Calculated properties

HSE06 on r2SCAN geometries run on amorphous In-Ga-Zn oxide (In:Ga:Zn = 1:4:1), O atom (bonded to 3 Ga; 2.51 Å from the defect) at an O vacancy holding two H (charge 0; as two H on metals; the missing O was bonded to 1 In, 1 Ga and 1 Zn; nearest metals Zn at 2.1 Å, Ga at 2.2 Å, In at 2.6 Å, Ga at 2.8 Å and Zn at 3.1 Å) (remark: such values missed their lab check; a learned potential made the glass) finished: NQCC C_Q for ¹⁷O = 4.57 MHz
DFT (r2SCAN) run on amorphous indium gallium oxide with an atomic In:Ga ratio of 1:5, O atom (bonded to 1 In and 2 Ga at 1.81 to 2.09 Å), quenched structure 4, no defects (remark: such values missed their lab check; a learned potential made the glass) finished: NQCC C_Q for ¹⁷O = 6.43 MHz, EFG asymmetry parameter η = 0.27
HSE06 on r2SCAN geometries run on amorphous In-Ga-Zn oxide (In:Ga:Zn = 1:3:6), O atom (bonded to 2 Ga and 1 Zn at 1.82 to 1.94 Å), defect-free, quenched sample 8 (remark: such values missed their lab check; a learned potential made the glass) finished: NQCC C_Q for ¹⁷O = 4.43 MHz
HSE06 on r2SCAN geometries run on amorphous gallium zinc oxide with an atomic Ga:Zn ratio of 2:1, O atom (bonded to 2 Ga and 1 Zn; 2.90 Å from the defect) at interstitial H (charge -1; as H on metal; nearest metals Ga at 1.5 Å, Zn at 2.2 Å, Ga at 2.7 Å, Ga at 3.2 Å and Zn at 3.7 Å) (remark: such values missed their lab check; a learned potential made the glass; usually not the lowest form at this charge) finished: NQCC C_Q for ¹⁷O = 4.85 MHz